DFT (r2SCAN) run on PbSnSSe monolayer of the SnS structure type whose top side carries Sn and Se and whose bottom side carries Pb and S, in a form with the polar displacement along the diagonal, on its own relaxed lattice (remark: not checked against measurements) finished: energy relative to the polar form = 4.48 meV per 4-atom cell
r2SCAN+rVV10 run on tetragonal (P42/nmc) HfO2 with Al on 6.25% of the cation sites and H on 3.12% of the anion sites, stress-free, one quasi-random Hf30Al2O62H2 cell (remark: this method missed its lab check; the tetragonal cell is distorted, and is tetragonal only on average; the cell is held, and may deform if free; functionals disagree widely) finished: mean static permittivity (at fixed strain) = 86.0, lowest principal static permittivity (at fixed strain) = 17.4, middle principal static permittivity (at fixed strain) = 67.6, highest principal static permittivity (at fixed strain) = 173.1